Calculated properties

crystal & symmetry & theory & E_surf [J m-2] \\
\hline
monoclinic BeB6C(40-1) slab & C2/m & r2SCAN meta-GGA & 3.02 \\